Computed values

r2SCAN+rVV10 shifted to the HSE06 gap predicts that HgHfS2 (space group P3m1) has a theoretical onset above band gap of 0.34 eV, an onset of direct absorption at 10 per μm of 2.22 eV, a direct absorption at 589 nm of 8.2 per μm and an efficiency of an ideal solar cell 0.5 μm thick by direct absorption of 4.1 %.
r2SCAN+rVV10 shifted to the HSE06 gap predicts that Cl6 Cs1 K1 Nb1 (space group P-31c, No. 163) has a theoretical onset above band gap of 0.11 eV, an onset of direct absorption at 10 per μm of 4.70 eV, a direct absorption at 589 nm of 0.00 per μm and an efficiency of an ideal solar cell 0.5 μm thick by direct absorption of 6.2 %.